Computed values

cubic Zn₇MgSe₈ (F-43m), Fe in an interstitial position, alloy with an ordered atomic arrangement / r2SCAN (remark: a lower state may be missing) / Fe local moment for q = +1 (PAW sphere): 2.84 Bohr magnetons / Fe local moment for q = 0 (PAW sphere): 2.33 Bohr magnetons